DFT results

LAK on r2SCAN geometries predicts that an O atom (bonded to 2 In and 1 Ga at 1.85 to 2.13 Å) (the lower in coupling of 2 such) in underdense amorphous InGaZnO4 of density 5.24 g/cm³ (defect-free, quenched sample 8) (remark: such values missed their lab check; a learned potential made the glass) has a nuclear quadrupole coupling constant C_Q of ¹⁷O of 2.86 MHz.